First-principles data

Within PBE+D3(BJ), MoReS3Se [P3m1] is found to have an average DOS within approximately ±0.2 eV of the Fermi level of 0.515 states/eV per atom, a spin polarization ratio near the Fermi energy of 15.04 % and a maximum site-projected spin moment of 0.379 μ_B.
Within DFT-PBEsol, a two-dimensional crystal of ReMoSe$_{4}$ is found to have an average DOS within approximately ±0.2 eV of the Fermi level of 0.465 states/eV per atom.
Within DFT (LDA), CoPdNi2Ge4 [Pm] is found to have an average DOS within approximately ±0.2 eV of the Fermi level of 0.318 states/eV per atom.
Within DFT-r2SCAN, HfTi$_{2}$CN$_{2}$ [Imm2] (+1% strain applied along the [100] axis) is found to have an average DOS within approximately ±0.2 eV of the Fermi level of 0.354 states/eV per atom.
NbSnTiTe$_{6}$ [Cm] was studied in DFT-r2SCAN (remark: doubtful), where its average DOS within approximately ±0.2 eV of the Fermi level equals 0.352 states/eV per atom.
Within DFT-r2SCAN, ordered Sn$_{0.125}$Ge$_{0.625}$Si$_{0.25}$ [R3m] (-0.75% (0001) biaxial strain) is found to have an average DOS within approximately ±0.2 eV of the Fermi level of 0.037 states/eV per atom.
SnWS$_{3}$Se [P3m1] (+2% equibiaxial strain in (0001), other strain components zero) was studied in PBE+D3(BJ), where its average DOS within approximately ±0.2 eV of the Fermi level equals 0.256 states/eV per atom and its average in-plane stress (tensile positive) equals 2.806 GPa.
Within DFT-r2SCAN, In$_{8}$CdNi [C222] is found to have an average DOS within approximately ±0.2 eV of the Fermi level of 0.408 states/eV per atom.